Formula	Symmetry	System	Method	Remark	Result
Al0.25Ga0.75N coherently grown on (0001)-oriented GaN	-	Ga atom (bonded to 3 N at 1.86 to 1.87 Å; 2.4 Å from the defect's centre; 1.7 Å into the GaN from the interface at the N face (000-1) of GaN) at an N vacancy (charge +3; 0.9 Å into the GaN from the interface at the N face (000-1) of GaN) in a stack	HSE06	one small model of the interface; the alloy is an ordered stand-in	net charge on Ga from ground-state IAO population analysis 0.89 e
amorphous Al2SiO5	-	reaction Al-O + H2O → Al-OH + H-O of one molecule with one Al-O bond, at one 1.81 Å bond picked as typical, with the attacked Al bonded to 4 O, and the leaving O to 3 Al at angles of 110° and 115° to the bond	PBE0-D3(BJ) on r2SCAN+rVV10 geometries	the same calculation in r2SCAN+rVV10 missed its lab check on reaction energies; a learned potential made the glass; other bonds change too; the search is unsure in glasses with a metal; the attacked bond doesn't fully break	reaction energy ΔE referenced to the isolated molecule and the bare glass, negative if favorable 0.09 eV
third transition state in the aqueous cleavage of the Si-Si bond of SiH2(SiH3)-SiH3 (a cluster model of silicon) by F⁻ with NH4⁺	-	3 further explicit waters, etchant at 1 mol/L, its parts already together, associative path; at this point: Si-O forms and 2 H transfers	B3LYP-D4/C-PCM	-	silicon–silicon separation along the bond to the leaving group 4.067 Å; imag. freq. (abs. value) 1212 cm-1; Si···O distance for the bond being formed 2.525 Å; ∠(forming bond, bond to LG) 82 deg
amorphous In-Ga-Zn oxide (In:Ga:Zn = 2:1:1)	-	Ga atom (bonded to 4 O; to 5 O without the defect; 2.50 Å from the defect) at an O vacancy (charge +2; the missing O was bonded to 2 Ga and 1 Zn; nearest metals Zn at 2.0 Å, Ga at 2.2 Å, Ga at 2.3 Å, Ga at 2.5 Å and Ga at 3.3 Å)	LAK on r2SCAN geometries	such values missed their lab check; a learned potential made the glass	nuclear quadrupole coupling constant C_Q of ⁷¹Ga 23.9 MHz
Si3Ge (P-4m2) with Sn on 2.08% of the Si sites (7.5×10²⁰ cm⁻³)	-	ordered alloy, periodic array of neutral dopants, site beside 2 Si and 2 Ge, at the undoped r2SCAN lattice, site symmetry mm2, no spin-orbit coupling	TASK on r2SCAN geometries	not checked against measurements; another form is close in energy, and other methods may prefer it	free carriers per dopant in the host bands 0.00
Co	Fm-3m	Ta on Co's site	GGA-PBEsol	the same calculation in RPBE missed its lab check	principal value of the isotropic elastic dipole tensor, P (positive = expansive) 7.8 eV
the reaction Co(CH3NC(CH3)NCH2)(Me-amd)* → Co(Me-amd)* + CH3NC(CH3)NCH2* on Co/Si-terminated CoSi(100)	-	Me-amd: N,N'-dimethylacetamidinate	rev-vdW-DF2	this method puts whole depositions too far uphill	reaction energy at infinite separation of the adsorbed species 0.02 eV
am-InGaZnO4	-	O atom (bonded to 1 In, 1 Ga and 2 Zn; 3.34 Å from the defect) at an O vacancy holding one H (charge +1; as H on metal; the missing O was bonded to 1 In, 1 Ga and 1 Zn; nearest metals Ga at 1.7 Å, Zn at 2.1 Å, In at 2.3 Å, Zn at 2.8 Å and Zn at 3.0 Å)	HSE06 on r2SCAN geometries	such values missed their lab check; a learned potential made the glass; the sign means little, as η is near 1	oxygen-17 quadrupolar coupling C_Q 3.63 MHz